Simulation summary

B2 Ca1 O6 Pb1 [R-3, #148]
functional: r²SCAN
magnetic moment: 0.0 μB per atom

Mo1 O7 Sb1 Y1 [R-3, #148]
functional: r2SCAN+rVV10
magnetic moment: 0.0 μB per atom